First-principles data

Te at the Se position (site 1 of 4) in 6R-tantalum diselenide [R3m, No. 160] (1 in 16) was studied in MS1 (remark: doubtful: it includes the strain energy of another functional's geometry), where its substitution energy equals 0.63 eV. Cd at the Sn position in SnTi3 [Pm-3m, No. 221] (1 in 8) was studied in HSE, where its substitution energy equals 1.53 eV. Within PET-OMat-S (machine-learned potential), In substituting for Ga (site 3 of 4) in Ga6PSb5 [Pmm2] (1 in 24) is found to have a substitution energy of 0.25 eV. Within GGA-PBEsol, C substituting for N in Sr2RhPtN [P4/mmm] (1 in 6) is found to have a substitution energy of 2.03 eV. Within LDA, Sn substituting for Ga (site 4 of 4) in Ga4Al2P3Sb3 [P3m1] (1 in 12) (remark: doubtful: it includes the strain energy of another functional's geometry) is found to have a substitution energy of 0.92 eV. Within MACE-MPA-0+D3(BJ) (machine-learned potential), C at the N position in Ca2LiNSe [P4/mmm, No. 123] (1 in 8) is found to have a substitution energy of 3.42 eV. Cd at the In position in ordered In0.5Al0.5Sb [R3m, No. 160] (under -1% of biaxial strain in the (0001) plane ({111} on the underlying cubic axes), 1 in 7) was studied in LDA (remark: doubtful), where its substitution energy equals 0.50 eV. Within GGA-PBEsol, Zn substituting for Co in TaIrCo4 [F-43m] (1 in 16) is found to have a substitution energy of 0.00 eV. Within r2SCAN+rVV10, Si at the P position (site 3 of 4) in Ga2In5P4As3 [Cm, No. 8] (1 in 12) is found to have a substitution energy of 1.86 eV. Within MACE-MPA-0 (machine-learned potential), Zn at the Fe position in AlIrFeMn [R3m, No. 160] (1 in 8) is found to have a substitution energy of 0.23 eV. Within SevenNet-0 (machine-learned potential), Ca substituting for Eu in EuBi2O4Br [P4/mmm] (1 in 4) is found to have a substitution energy of 1.08 eV. S substituting for O (site 3 of 3) in Lu2Ge2O7 [C2/m] (1 in 21) was studied in r2SCAN+D3(BJ)-ATM (remark: doubtful: it includes the strain energy of another functional's geometry), where its substitution energy equals 3.01 eV. Te at the Si position in cadmium silicon phosphide (CdSiP2) [I-42d, No. 122] (1 in 10) was studied in r2SCAN+rVV10, where its substitution energy equals 3.43 eV. Within r²SCAN, Al substituting for Cr in Cr2GaN [P63/mmc] (1 in 16) (remark: doubtful: the cells may be in different spin or electronic states, so their differences needn't come from the stated change) is found to have a substitution energy of -0.37 eV. Sn at the Ge position in Rh2La5Ge [Fmmm, No. 69] (1 in 4) was studied in HSE (remark: doubtful: it includes the strain energy of another functional's geometry), where its substitution energy equals -0.12 eV. Within PET-MAD-S 1.6 (machine-learned potential), In substituting for Hg in Cu2HgSnSTe3 [Cm] (1 in 4) is found to have a substitution energy of -0.48 eV. Ag substituting for V (12-fold site) in V5S4 [I4/m] (1 in 15) was studied in SG4 (remark: doubtful: it includes the strain energy of another functional's geometry), where its substitution energy equals 3.05 eV. Within optPBE-vdW, Sn at the Si position in PdLaSi [P63/mmc, No. 194] (1 in 8) is found to have a substitution energy of 0.26 eV. Si at the P position (site 3 of 4) in Al5Ga2P4As3 [R3m, No. 160] (1 in 16) was studied in SevenNet-0 (machine-learned potential), where its substitution energy equals 1.74 eV. Zn at the Ga position in GaRh2CaGe [I4mm, No. 107] (1 in 5) was studied in r²SCAN, where its substitution energy equals 0.85 eV. Within r2SCAN+rVV10, S at the O position (site 1 of 3) in Ruddlesden–Popper Ti2Sr3O7 (1 in 28) is found to have a substitution energy of 4.19 eV. Sc at the Pd position in L12 SnPd3 (1 in 24) was studied in SevenNet-0+D3(BJ) (machine-learned potential), where its substitution energy equals -1.79 eV. Within r2SCAN+rVV10, Mn at the Au position in AlAgAu2Te4 [I-42m, No. 121] (1 in 8) (remark: doubtful: it includes the strain energy of another functional's geometry) is found to have a substitution energy of -1.25 eV. W at the Pt position in platinum pernitride (PtN2) [Pa-3, No. 205] (1 in 8) was studied in HSE (remark: doubtful: it includes the strain energy of another functional's geometry), where its substitution energy equals 1.38 eV. Zn substituting for Pt (site 5 of 7) in Pt7Ag5 [Cm] (1 in 21) was studied in GGA-PBEsol, where its substitution energy equals -0.94 eV. Ir substituting for V in A15 V3Pd [Pm-3n] (1 in 24) was studied in r²SCAN, where its substitution energy equals -0.87 eV. Within PET-OMat-S (machine-learned potential), As substituting for N in MgZr3N [Pm-3m] (1 in 8) is found to have a substitution energy of 3.98 eV. Zr at the Nb position (6-fold site) in Nb3Si2 [P4/mbm, No. 127] (1 in 18) was studied in vdW-DF2 (remark: doubtful: it includes the strain energy of another functional's geometry), where its substitution energy equals -0.60 eV. Within HSE, Sn at the Sb position in chromium antimony triselenide (CrSbSe3) [Pnma, No. 62] (1 in 8) (remark: doubtful: it includes the strain energy of another functional's geometry) is found to have a substitution energy of 0.25 eV. Within HSE, P substituting for C in TaMo3C2N2 [P-6m2] (1 in 8) is found to have a substitution energy of 0.03 eV. Within LDA, Al at the Sn position (12-fold site) in Sn3Y2Sb [I41/amd, No. 141] (1 in 12) (remark: doubtful: it includes the strain energy of another functional's geometry) is found to have a substitution energy of 0.55 eV. Within PET-OMat-S (machine-learned potential), Ge substituting for As in SrAuAs [P63/mmc] (1 in 8) is found to have a substitution energy of 0.78 eV.